DFT results

Crystal	Symmetry	Case	Theory	Remark	ΔE_sub [eV]
trigonal Hf5S2Se6Te2	P3m1	arsenic dopant on a tellurium site (As_{Te}) (site 1 of 2), 1 in 6	HSE06+D3(BJ)	doubtful: it includes the strain energy of another functional's geometry	1.25